formula	space group	case	theory	remark	γ_surf [J/m^2]
tetragonal CaTaIr	P4/nmm	(101) surface plane, thickness t = 15.0 Å	optPBE-vdW	doubtful: it includes the strain energy of another functional's geometry	1.60
monoclinic Ti2WMoC4	C2/m	(010) surface plane, thickness t = 7.6 Å	DFT-r2SCAN	-	3.22